Crystal; System; Functional; Remark; Result
layered hexagonal phase of Al0.67Sc0.33N containing magnesium at 8.33% and titanium at 8.33% of the cation sites, constrained to stay flat; fully relaxed, single Al24Sc16Ti4Mg4N48 SQS; DFT-r2SCAN; not checked against measurements; "a-axis lattice parameter 3.471 angstrom; unit-cell dimension along the c axis 4.316 angstrom"
polar Pca2₁ phase of HfO2 with 6.25 cat.% Y and 6.25 cat.% Nb; fully relaxed, single Hf28Y2Nb2O64 SQS; DFT-HSE06; not checked against measurements; "a-axis lattice parameter 5.254 angstrom; unit-cell parameter b 5.044 angstrom; unit-cell dimension along the c axis 5.072 angstrom"
Sc-doped wurtzite AlN with Sc on 29.2% of cation sites; fully relaxed, single Al34Sc14N48 SQS; DFT-PBEsol; -; "a-axis lattice parameter 3.245 angstrom; unit-cell dimension along the c axis 4.992 angstrom"
Pca2₁ HfO2 with 12.5% La on cation sites, compensated by vacancies on 3.12% of O sites; (111) layer biaxially strained by 0%, one Hf28La4O62 quasirandom cell, no configurational averaging; DFT-PBEsol; not checked against measurements; "a-axis lattice parameter 5.250 angstrom; unit-cell parameter b 5.089 angstrom; unit-cell dimension along the c axis 5.152 angstrom"